DFT results

Mg₂PdTe₂ (I4̄2d) by HSE -> calculated band gap 0.60 eV
Sr₂Ti₆O₁₃ (C2/m) by r²SCAN+U+rVV10 -> shear modulus 64 GPa, Young's modulus 167 GPa
TiGeO4 (I-4m2) by r²SCAN+rVV10 -> energy of formation -2.57 eV per atom
Ru₂ZrAl (Fm3̄m) by HSE -> calculated band gap 0.00 eV
GdBi₁₈Sb₅Se₃₆ (Pm) by r²SCAN+rVV10 -> volume 29.2 Å³ per atom
Na₃CuAg₂As₂ (C2/m) by r²SCAN -> volume 21.7 Å³ per atom
Zr₇VFeNi₇As₈ (Pm) by r²SCAN -> energy of formation -0.86 eV per atom
Sr₂BiVO₆ (Cmc2₁) by HSE -> calculated least direct gap 4.19 eV, calculated band gap with spin-orbit coupling 3.91 eV
BaCu₉Al₄ (I4/mcm) by r²SCAN -> bulk modulus 104 GPa
La₂FeGaO₆ (P2₁/c), ion: O, by: vacancy, directions: 1 by HSE06 (on a learned potential's structures, which DFT didn't relax again where its forces were small, with any size correction from that potential's own relaxations, and in HSE06's lattice) (remark: here with no correction for the supercell's size) -> migration barrier for O by vacancies along the easiest path, by HSE06 0.34 eV
Mg7CdWO4(SO4)7 (Cm) by r²SCAN0 -> energy of formation -2.13 eV per atom
VW3C4 (P63/mmc) by GGA-PBEsol -> shear modulus 252 GPa, Young's modulus 620 GPa
Bi₂Ni₅Co₄S₈ (C2/m) by r²SCAN+rVV10 -> bulk modulus 114 GPa
Cu7Sn6Bi3 (R-3m) by r²SCAN -> energy of formation 0.07 eV per atom
Cs₂Cu₂TiGeO₆(001) slab (Cm) by r²SCAN+rVV10 (remark: a learned potential puts a cut that couldn't be used 0.14 J/m² lower) -> semilocal electron affinity 2.15 eV, semilocal ionisation energy 4.53 eV
Rb₂PdS (Cmcm) by r²SCAN -> volume 27.6 Å³ per atom